When the reaction O-[C10H23Si]* + HfCp(NMe2)3 → O-Hf(C5H5)(NMe2)2* + [C10H23Si]NMe2 (HfCp(NMe2)3 = (cyclopentadienyl)tris(dimethylamido)hafnium) at a full inhibitor layer of (dimethylamino)dimethyl(octyl)silane (bound by SiMe2(nOct)(NMe2) + H* → SiC10H23* + C2H7N; 2.8 per nm²) on non-crystalline SiO2 with 4.1 surface OH groups per square nanometer (10 Pa gas pressure, 1.45 nm² cell) is calculated with transition-state theory on HSE06-D3(BJ)//r2SCAN+rVV10 (remark: not checked against measurements; a higher saddle may lie on the way; a spectator ligand has slipped on or left its metal; an unconfirmed saddle; one patch of a glass that a learned potential made; the separated products may be too high; the slab has a lower form; with estimated vibrations), the log10(r_net / s⁻¹) per site at 150 °C, competing reactions neglected is -40.6, the log10(r_net / s⁻¹) per site at 250 °C, competing reactions neglected is -33.8 and the log10(r_net / s⁻¹) per site at 350 °C, competing reactions neglected is -29.2. We ran r2SCAN+rVV10 on bis(ethylcyclopentadienyl)ruthenium adsorbed on a full inhibitor layer of acetone (bound by acetone → C3H5O* + ½ H2; 3.4 per nm²), less one molecule per cell, on pristine TiN(100) (in-plane cell area 1.78 nm²) and found that its shortest C–Ti distance between the molecule and the surface (C in the molecule, Ti in the surface) is 3.00 Å, its precursor Ru height relative to the top of the undisturbed layer (highest heavy atom) is 1.6 Å and its total Bader charge of the adsorbed molecule is -0.01 e. We ran transition-state theory on rev-vdW-DF2//r2SCAN+rVV10 on trichloro(cyclopentadienyl)hafnium adsorbed on a full inhibitor layer of acetic acid (bound by AcOH + OH* → C2H3O2* + H2O; 6.7 per nm²), less one molecule per cell, on non-crystalline HfO2 with 6.7 surface OH groups per square nanometer (in-plane cell area 1.19 nm²) (remark: not checked against measurements; one patch of a glass that a learned potential made; with estimated vibrations) and found that its molecular desorption activation energy from the local Arrhenius slope at 250 °C is 0.99 eV, its log10(k_des/s⁻¹) for molecular desorption at 150 °C is 6.9, its log10(k_des/s⁻¹) for molecular desorption at 250 °C is 9.2 and its log10(k_des/s⁻¹) for molecular desorption at 350 °C is 10.7. When the reaction C4H10O3P* + H2 → BuPO3H2 + H* at a full inhibitor layer of butylphosphonic acid (bound by BuPO3H2 + OH* → PC4H10O3* + H2O; 1.4 per nm²) on amorphous WO3 with 4.1 OH per nm² (a model of tungsten's native oxide) (1.46 nm² cell, gas at 10 Pa) is calculated with transition-state theory on r2SCAN+rVV10 (remark: this method missed its lab check on layers' densities and losses; one patch of a glass that a learned potential made; other bonds change too), the Arrhenius activation energy for product desorption into the gas phase at 250 °C is 1.14 eV, the log10 of the prefactor of desorption of the gaseous product in s⁻¹ at 250 °C is 20.6 and the log10 of the first-order rate constant for desorption of the gaseous product in s⁻¹ at 250 °C is 9.6.